Computed values

formula	symmetry	case	theory	remark	result	measured
orthorhombic SrIn$_2$Se$_4$	Cccm, no. 66	T = 300 K	r2SCAN+rVV10	-	frequency ω at which the normalized cumulative κ$_L$ reaches 50% 33 cm^-1; frequency ω at which the normalized cumulative κ$_L$ reaches 90% 90 cm^-1	-
triclinic MgCrV(PO$_4$)$_2$F$_2$	P-1, no. 2	T = 600 K	r2SCAN+U	-	frequency ω at which the normalized cumulative κ$_L$ reaches 50% 107 cm^-1; frequency ω at which the normalized cumulative κ$_L$ reaches 90% 350 cm^-1	-
orthorhombic PtOF$_2$	Pca2$_1$, no. 29	-	DFT-r2SCAN	-	refractive index n$_a$ (E ∥ a) 2.557; index of refraction for b-polarized light 1.980; refractive index for light polarized along the c axis 2.537	-
BaCu2P2S6	P-1	electrons	r2SCAN + SOC	-	thermopower at 600 K for a doping level of 1e+18 cm⁻³ -665 uV/K; thermopower at 600 K for a doping level of 1e+19 cm⁻³ -467 uV/K; thermopower at 600 K for a doping level of 1e+20 cm⁻³ -273 uV/K; thermopower at 600 K for a doping level of 1e+21 cm⁻³ -99 uV/K	-
rhombohedral CaBiO$_3$	R3, no. 146	-	DFT-r2SCAN	-	average on-site force constant of Ca 129 N/m; average on-site force constant of Bi 312 N/m; average on-site force constant of O 141 N/m	-
tetragonal Ta$_4$NiP	P4/mcc, no. 124	-	DFT-r2SCAN	-	Ta RMS displacement per axis at 298 K 0.057 angstrom; Ni RMS displacement per axis at 298 K 0.056 angstrom; P RMS displacement per axis at 298 K 0.061 angstrom	-
hexagonal LaHBr$_2$	P6$_3$/mmc, no. 194	-	r2SCAN+rVV10	-	average on-site force constant of La 163 N/m; average on-site force constant of H 55 N/m; average on-site force constant of Br 62 N/m	-
triclinic La$_2$SiO$_4$(CO$_3$)	P-1, no. 2	-	DFT-r2SCAN	-	frequency of the strongest IR mode 1436 cm^-1; highest infrared intensity among the vibrational modes 1777 km/mol; total infrared absorption intensity 9930 km/mol; largest ω$_{LO}$ among the polar modes 1527 cm^-1	-
tetragonal mercury indium selenide	I-4, no. 82	-	r2SCAN+rVV10	-	energy above the convex hull 0.0 meV atom⁻¹; cohesive energy per atom 2.98 eV per atom; density ρ 6.20 g cm⁻³; formation energy per atom including spin-orbit coupling -0.580 eV per atom	density = 6.3 g/cm³ (defect chalcopyrite)
trigonal barium metavanadate	P-31m, no. 162	-	r2SCAN + SOC	-	intrinsic thermopower at 900 K with a scattering rate proportional to the density of states 680 uV/K	-
orthorhombic Ba$_2$FeInO$_5$	Cmc2$_1$, no. 36	T = 300 K	r2SCAN+U	-	κ$_{ph}$ ∥ a 3.7 W/m-K; b-axis lattice thermal conductivity 1.6 W/m-K; κ$_L$ along c 1.9 W/m-K	-
ullmannite-type BiIrTe	-	-	r2SCAN + SOC	The undoped crystal's own electrons and holes change the coefficient by 10 μV/K or more up to 10¹⁸ per cm³ at 600 K and up to 10¹⁹ at 900 K, and the second set's often at heavier doping and lower temperature too. Those values hang on the gap, and on giving electrons and holes the same relaxation time. r2SCAN usually makes a gap too narrow. HSE06 gives these bands a gap of 0.86 eV	intrinsic conductivity normalised by the relaxation time τ at 300 K 8.4e-05 ×10¹⁸ per Ω m s; intrinsic conductivity normalised by the relaxation time τ at 600 K 0.059 ×10¹⁸ per Ω m s; intrinsic conductivity normalised by the relaxation time τ at 900 K 0.68 ×10¹⁸ per Ω m s	-
Sr2Cu(PO4)2	C2/m	at 300 K	DFT-r2SCAN	-	κ$_{ph}$ ∥ a 3.2 W/m-K; b-axis lattice thermal conductivity 3.5 W/m-K; κ$_L$ along c 2.5 W/m-K	-
AgBiOTe	P4/nmm	-	DFT-r2SCAN	-	Ag RMS displacement per axis at 298 K 0.131 angstrom; Bi RMS displacement per axis at 298 K 0.138 angstrom; O RMS displacement per axis at 298 K 0.098 angstrom; Te RMS displacement per axis at 298 K 0.105 angstrom	-
CdCl2-type magnesium chloride	-	T = 300 K	r2SCAN+rVV10	-	phonon frequency below which 50% of the heat is carried for a grain size of 100 nm 100 cm^-1; phonon frequency below which 90% of the heat is carried for a grain size of 100 nm 185 cm^-1	-
HoVO4	I41/amd	electrons	DFT-HSE06	-	thermopower at 600 K for a doping level of 1e+18 cm⁻³ -599 uV/K; thermopower at 600 K for a doping level of 1e+19 cm⁻³ -401 uV/K; thermopower at 600 K for a doping level of 1e+20 cm⁻³ -211 uV/K; thermopower at 600 K for a doping level of 1e+21 cm⁻³ -69 uV/K	-